DFT results

formula & space group & case & theory & remark & result \\
\hline
In$_{3}$GaAl$_{8}$As$_{12}$ & No. 8 & - & r²SCAN & - & hole conductivity effective mass (directional harmonic mean) 0.220 m_e; enthalpy of mixing ΔH$_{mix}$ from the Imm2 end members InAl$_{2}$As$_{3}$ and GaAl$_{2}$As$_{3}$ 2.595 meV atom⁻¹ \\
lutetium pyrogermanate & No. 12 & - & GGA-PBEsol & - & K$_{0}$ 136 GPa \\
Y$_{3}$AgZn$_{2}$ & No. 123 & - & LDA & - & electronic density of states near the Fermi level (within about 0.2 eV) 0.988 states/eV per atom \\
orthorhombic lanthanum yttrium oxide(001) slab & - & 11.7 Å slab & HSE & - & surface formation energy 1.14 J/m2 \\
Sr$_{5}$N$_{2}$S$_{2}$ & No. 12 & - & LDA & - & mean atomic volume 23.7 Å^3/atom \\
Ba2AgIn7 & P-4m2 & neutral In vacancy (site 1 of 5), 30-atom cell, from the pure elements & PET-OMat-S (machine-learned potential) & - & defect formation enthalpy ΔH$_{f}$ 0.51 eV \\
PdSn6Bi2 & P31m & Pb substituting for Bi, 1 in 6 & r²SCAN & - & electronic density of states near the Fermi level (within about 0.4 eV) 0.424 states/eV per atom \\
Sr$_{2}$InAs$_{2}$ & No. 9 & neutral As antisite on the In site, periodic cell with 30 atoms & GGA-PBEsol & - & electronic density of states near the Fermi level (within about 0.4 eV) 0.239 states/eV per atom \\
WMo$_{11}$ & No. 71 & neutral W antisite on the Mo site (site 2 of 5), periodic cell with 24 atoms & r²SCAN & - & mean radial shift ⟨Δr⟩ of the defect's first neighbours (negative if inward) 0.002 Å; maximum displacement of a host atom from its unrelaxed position 0.004 Å \\
SnGe$_{3}$SeTe$_{3}$ & No. 8 & substitutional Bi impurity at the Ge site (site 3 of 3), 1 in every 18 substituted & r²SCAN & - & lattice parameter a 14.30 Å; cell parameter along the b axis 4.204 Å; c-axis lattice parameter 7.879 Å; mean dopant–neighbour distance over the 6 closest atoms 3.150 Å; relative change in volume per atom 1.035 % \\
Cr3HfTi2N6 & P3m1 & neutral N vacancy (site 5 of 6), 48-atom cell, from the pure elements & r²SCAN & - & defect formation enthalpy ΔH$_{f}$ 3.23 eV \\
BaSr$_{3}$S$_{4}$ & No. 65 & neutral Ba antisite on the Sr site (site 2 of 2), 48-site supercell, all Δμ = 0 relative to the elemental phases & PBEsol+D3 & doubtful: it includes the strain energy of another functional's geometry & defect formation enthalpy ΔH$_{f}$ 0.03 eV \\
Sr2Ga3 & Cmcm & - & GGA-PBEsol & - & mean atomic volume 27.1 Å^3/atom \\
Cd6SSe2Te3 & C222 & neutral Se vacancy, 24-atom cell & PBE0-1/3 & - & calculated maximum bandgap in the neighbourhood of the Fermi energy 2.606 eV; calculated highest occupied to lowest unoccupied eigenvalue gap 2.606 eV \\
Ta$_{10}$IrPd & No. 2 & - & HSE & - & mean atomic volume 17.3 Å^3/atom \\
Cd$_{4}$HgO$_{5}$ & No. 12 & substitutional Cl impurity at the O site (next to 6 Cd), 1 in every 15 substituted & v2-sregTM & - & electronic density of states near the Fermi level (within about 0.4 eV) 0.046 states/eV per atom \\
Sc$_{5}$S$_{7}$ & No. 12 & substitutional O impurity at the S site (site 4 of 4), 1 in every 21 substituted & vdW-DF-cx & - & electronic density of states near the Fermi level (within about 0.4 eV) 0.250 states/eV per atom \\
YWN$_{3}$ & No. 6 & substitutional P impurity at the N site (site 2 of 3), 1 in every 21 substituted & HSE & - & calculated maximum bandgap in the neighbourhood of the Fermi energy 1.575 eV; calculated highest occupied to lowest unoccupied eigenvalue gap 1.575 eV \\
Ti$_{3}$Fe$_{4}$P$_{4}$ & No. 71 & substitutional vanadium impurity at the Ti site (6-fold site), 1 in every 9 substituted & r²SCAN & - & substitution energy 1.25 eV \\
Cd$_{3}$HgZnS$_{5}$ & No. 160 & - & PET-MAD-S 1.6 (machine-learned potential) & - & ΔE$_{f}$ -0.72 eV per atom \\
AuAsTe & - & thin (010)-oriented layer, thickness ≈ 8 Å, indices referred to the ordered cell, P substituted for the outermost As & LDA & - & electronic density of states near the Fermi level (within about 0.2 eV) 0.367 states/eV per atom \\
Au$_{6}$Ag$_{5}$Cu(001) slab & No. 71 & 12.1 Å slab & HSE & doubtful & electronic density of states near the Fermi level (within about 0.2 eV) 0.263 states/eV per atom \\
Ta3C2 & R-3c & (10-11) surface, 4.5 Å film & GGA-PBEsol & - & calculated E$_{g}$ 0.00 eV \\
Hf2NiSi3 & Fmmm & neutral Si-on-Ni antisite, 36-atom cell & r²SCAN & - & mean radial shift ⟨Δr⟩ of the defect's first neighbours (negative if inward) 0.118 Å; maximum displacement of a host atom from its unrelaxed position 0.120 Å \\